r²SCAN predicts that a Zr₃Pt gate electrode on a-Al₂O₃ (remark: a learned potential made the glass; this method failed a lab check: effective work function on HfO₂) has a Φm,eff of 3.782 eV.

r²SCAN predicts that a crystalline V₃Hf gate electrode on a-HfO₂, interfacial oxygen 7 nm⁻² (remark: a learned potential made the glass; this method failed its lab check) has a Φm,eff of 3.631 eV.

r²SCAN gives a largely disordered HfSr gate electrode on a-Al₂O₃, interfacial oxygen 2 nm⁻² (remark: a learned potential made the glass; this method failed its lab check) a Φm,eff of 3.145 eV.

r²SCAN gives a Mn₃Hf gate electrode on a-HfO₂ (remark: a learned potential made the glass; this method failed a lab check: effective work function on HfO₂) a Φm,eff of 3.634 eV.